Q: What does LAK give for GaB2P3 (P3m1)?
A: The formation enthalpy is -0.3 eV/atom.

Task: estimate the PBEsol result for LaInS2 (R3m).
Answer: formation enthalpy -1.4 eV/atom

Q: What does HSE06 give for K2NaInBr4 (P2/m)?
A: The formation enthalpy is -1.6 eV/atom.

Task: estimate the r²SCAN+D3(BJ) result for AuNaF4 (I4/mcm).
Answer: formation enthalpy -1.9 eV/atom

Q: What does RPA@r²SCAN give for CaO2 (Cmcm)?
A: The formation enthalpy is -2.1 eV/atom.
In experiments on CaO2 (I4/mmm), the formation enthalpy is -157.4 kcal/mol.

Task: estimate the r2SCAN result for CsLiTiF6 (P312).
Answer: formation enthalpy -3.5 eV/atom

Task: estimate the MACE-MPA-0 (machine-learned potential) result for Sr2ScO3H (I4mm).
Answer: formation enthalpy -2.7 eV/atom

Task: estimate the BLYP result for ScYLi2Se4 (P2/m).
Answer: formation enthalpy -1.7 eV/atom

Q: What does PET-MAD-S 1.6 (machine-learned potential) give for GaCsS2 (R-3m)?
A: The formation enthalpy is -1.0 eV/atom.

Q: What does AM05 give for GeBiO2I (I4mm)?
A: The formation enthalpy is -1.0 eV/atom.

Q: What does PBEsol give for AuSc2Ag (Fm-3m)?
A: The formation enthalpy is -0.6 eV/atom.

Q: What does AM05 give for AlRuNb (Cmcm)?
A: The formation enthalpy is -0.4 eV/atom.